DFT results

The reaction O-[C3H9Si]* + Co(iPr-amd)2 → O-Co(iPr-amd)* + [C3H9Si]iPr-amd (Co(iPr-amd)2 = bis(N,N'-diisopropylacetamidinato)cobalt) at a full inhibitor layer of (dimethylamino)trimethylsilane (bound by SiMe3(NMe2) + H* → SiC3H9* + C2H7N; 2.8 per nm²) on amorphous SiO2 with 4.1×10¹⁴ OH/cm² (1.45 nm² surface unit cell, gas-phase pressure of 10 Pa) was studied in transition-state theory on ωB97M-V//r2SCAN+rVV10 (remark: not checked against measurements; a higher saddle may lie on the way; from a constrained structure, not a true saddle; one patch of a glass that a learned potential made; the slab has a lower form; with estimated vibrations), where its log10 of the rate constant of the reaction from the adsorbed state in s⁻¹ (250 °C) equals -16.1.
Within transition-state theory on r2SCAN+rVV10, (1,3-cyclohexadiene)(p-cymene)ruthenium adsorbed on a full inhibitor layer of aniline (bound by aniline → C6H6N* + ½ H2; 4.5 per nm²) on bare TiN(100) (1.78 nm² cell, gas at 10 Pa) (remark: not checked against measurements; with estimated vibrations) is found to have a log10 of the equilibrium fractional coverage by the intact molecule, ignoring reactions (250 °C) of -9.9.
Within transition-state theory on optB88-vdW//r2SCAN+rVV10, the reaction [C8H17O3P]H* + Hf(NMe2)4 → [C8H17O3P]Hf(NMe2)3* + HNMe2 (Hf(NMe2)4 = tetrakis(dimethylamido)hafnium) at a full inhibitor layer of octylphosphonic acid (bound by OctPO3H2 → PC8H18O3* + ½ H2; 5.4 per nm²) on clean Cu(111) surface (1.48 nm² surface unit cell, gas-phase pressure of 10 Pa) (remark: not checked against measurements; from a constrained structure, not a true saddle; the final products' energy is unknown; with estimated vibrations) is found to have a log10 of the net rate per site in s⁻¹, ignoring competing reactions (150 °C) of -113.2, a log10 of the net rate per site in s⁻¹, ignoring competing reactions (250 °C) of -92.6 and a log10 of the net rate per site in s⁻¹, ignoring competing reactions (350 °C) of -78.6.
Within transition-state theory on r2SCAN+rVV10, the reaction Cl* + aniline → NHPh* + HCl on monoclinic HfO2(-111) chlorinated to 2.3 Cl/nm² at terminal sites and 6.9 Cl/nm² at bridging sites (1.31 nm² surface unit cell, gas-phase pressure of 10 Pa) (remark: this method missed its lab check on sticking probabilities; a lower path may exist; includes the strain of a crowded layer; the saddle may be that of another motion) is found to have a log10 of the net rate per site in s⁻¹, ignoring competing reactions (150 °C) of -12.7, a log10 of the net rate per site in s⁻¹, ignoring competing reactions (250 °C) of -10.6, a log10 of the net rate per site in s⁻¹, ignoring competing reactions (350 °C) of -9.1 and a log10 of the net rate per site in s⁻¹, ignoring competing reactions (450 °C) of -8.1.
Within transition-state theory on rev-vdW-DF2//r2SCAN+rVV10, the reaction [C6H5N]H* + Hf(NMe2)4 → [C6H5N]Hf(NMe2)3* + HNMe2 (Hf(NMe2)4 = tetrakis(dimethylamido)hafnium) at a full inhibitor layer of aniline (bound by aniline → C6H6N* + H*; 3.6 per nm²), less one molecule per cell, on clean CoSi2(111) whose top three atomic planes are Si, Co and Si, in that order (1.10 nm² surface unit cell, gas-phase pressure of 10 Pa) (remark: not checked against measurements; an unconfirmed saddle; the true top may be higher; with estimated vibrations) is found to have a Arrhenius activation energy of the reaction from the adsorbed state (250 °C) of 0.70 eV, a log10 of the rate constant of the reaction from the adsorbed state in s⁻¹ (250 °C) of 0.7 and a log10 of the reaction probability per collision (250 °C) of -11.7.
Within r2SCAN+rVV10, Si(NCO)4 adsorbed on clean Ru(0001) surface (1.01 nm² supercell) is found to have a molecular adsorption energy (negative if bound) of -2.86 eV.
Within transition-state theory on optB88-vdW//r2SCAN+rVV10, the reaction Si-H* + NiCp2 → Si-Ni(C5H5)* + CpH (NiCp2 = bis(cyclopentadienyl)nickel) on H-passivated Si(100)-2×1 with each dimer atom bonded to one H (1.18 nm² surface unit cell, gas-phase pressure of 10 Pa) (remark: r2SCAN+rVV10 missed its lab check on sticking probabilities; a spin crossing wasn't calculated; its electronic state is in doubt) is found to have a Arrhenius activation energy of the reaction from the adsorbed state (250 °C) of 0.69 eV, a log10 of the rate constant of the reaction from the adsorbed state in s⁻¹ (250 °C) of 4.7, a log10 of the reverse rate constant in s⁻¹ (250 °C) of 8.4 and a log10 of the reaction probability per collision (250 °C) of -6.2.
The reaction Hf(NMe2)4 → Hf(NMe2)3* + NMe2* (Hf(NMe2)4 = tetrakis(dimethylamido)hafnium) at a full inhibitor layer of butanethiol (bound by BuSH → C4H9S* + ½ H2; 5.3 per nm²) on W(110), with half a layer of O in threefold hollows (2×1) (1.70 nm² cell) was studied in rev-vdW-DF2//r2SCAN+rVV10 (remark: not checked against measurements; from a constrained structure, not a true saddle), where its transition-state energy (relative to the separated reactants) equals 6.03 eV and its activation barrier (from the adsorbed state) equals 6.53 eV.
Within transition-state theory on ωB97M-V//r2SCAN+rVV10, the reaction O-H* + AlMe2(OiPr) → O-AlMe(OiPr)* + CH4 (AlMe2(OiPr) = isopropoxodimethylaluminium) at a full inhibitor layer of (dimethylamino)trimethylsilane (bound by SiMe3(NMe2) + H* → SiC3H9* + C2H7N; 2.7 per nm²) on amorphous Al2O3 with 7.2×10¹⁴ OH/cm² (1.11 nm² surface unit cell, gas-phase pressure of 10 Pa) (remark: not checked against measurements; one patch of a glass that a learned potential made; the slab has a lower form; with estimated vibrations) is found to have a log10 of the rate constant of the reaction from the adsorbed state in s⁻¹ (250 °C) of -0.7.
Within rev-vdW-DF2//r2SCAN+rVV10, the reaction N-H* + HfCp(NMe2)3 → N-Hf(C5H5)(NMe2)2* + HNMe2 (HfCp(NMe2)3 = (cyclopentadienyl)tris(dimethylamido)hafnium) on β-Si3N4(0001) with 6.0 Si-H and 6.0 NH per nm² (1.50 nm² cell) (remark: not checked against measurements) is found to have a reaction energy (from the separated reactants to the separated products) of 0.21 eV.
Within transition-state theory on r2SCAN+rVV10, the reaction Hf(NMe2)4 → C8H23HfN4* + H* (by C-H scission, on the surface's metal atoms; Hf(NMe2)4 = tetrakis(dimethylamido)hafnium) at a full inhibitor layer of aniline (bound by aniline → C6H6N* + ½ H2; 3.9 per nm²) on molybdenum (110) surface with an ordered (2×1) oxygen adlayer in three-fold hollows at half-monolayer coverage (1.82 nm² surface unit cell, gas-phase pressure of 10 Pa) (remark: not checked against measurements; the inhibitors move aside, over an unknown barrier; with estimated vibrations) is found to have a Arrhenius activation energy of the reaction from the adsorbed state (250 °C) of 1.50 eV, a log10 of the prefactor of the reaction from the adsorbed state in s⁻¹ (250 °C) of 7.8, a log10 of the rate constant of the reaction from the adsorbed state in s⁻¹ (250 °C) of -6.6 and a log10 of the reaction probability per collision (250 °C) of -19.0.